Simulation summary

- α-Rh<sub>2</sub>As: hybrid DFT (HSE06) calculated band gap 0.00 eV
- Cs4Au2SbP in Amm2: DFT (PBEsol) calculated band gap 0.86 eV
- monoclinic Na<sub>5</sub>BiF<sub>8</sub> in No. 12: hybrid DFT (HSE06) calculated band gap 6.33 eV
- tetragonal HfVAl<sub>6</sub> in No. 123: hybrid DFT (HSE06) calculated band gap 0.00 eV